DFT results

| Formula | Case | Theory | Remark | Energy barrier from the adsorbed reactants to the transition state [eV] | Transition-state energy minus the sum of the isolated reactant energies [eV] | Activation energy of the reverse reaction starting from the adsorbed products [eV] |
|---|---|---|---|---|---|---|
| bare α-quartz SiO₂(0001), dangling bonds closed as Si–O–Si bridges | etch step (*O)3SiF + HF(g) + HF(g) → (*O)2SiF2 + *OH + HF(g) (HF breaking the Si-O back bond, with a second HF as the proton's relay; once the site has reacted with 1 HF), simulation cell of 1.44 nm² | HSE06-D3(BJ)//r2SCAN+rVV10 with a ωB97M-V cluster correction | r2SCAN+rVV10 missed its lab check on barriers | 0.90 | 0.25 | 0.35 |